DFT results

- LaRhPt [Imma]: DFT (r2SCAN) dimensionless electron–phonon coupling λel-ph 0.499, electron mean free path at 300 K 3.620 nm
- NiCu2Sn2 [P-6m2], applied [1-100]–[0001] shear of +2.4%: DFT (r2SCAN) (remark: without LO-TO splitting) highest phonon wavenumber at q = 0 (without LO–TO splitting) 244 cm^-1
- KRb3Cl4F4 [Amm2], applied [001]–[100] shear of +3.6%: M08-HX computed band gap 7.77 eV
- GaNbO4 [I-4]: DFT (PBEsol) vt (polycrystal) 2.573 km s⁻¹, Debye characteristic temperature from elastic data 295.0 K